PBEsol gives TaBiBa<sub>2</sub>O<sub>6</sub> (space group C2/m, no. 12) a volume of 15.5 Å^3/atom.
SevenNet-0 (machine-learned potential) gives ordered In<sub>0.5</sub>Al<sub>0.5</sub>Se (space group R-3m, no. 166) a heat of formation of -0.61 eV atom⁻¹.